Calculated properties

| crystal | symmetry | system | theory | remark | specific surface energy [J m-2] |
|---|---|---|---|---|---|
| InGaAlSb3 (indium gallium aluminum antimonide) | Imm2 | (100)-oriented surface, 8.9 Å thick film | PBE+D3 | doubtful: it includes the strain energy of another functional's geometry | 0.58 |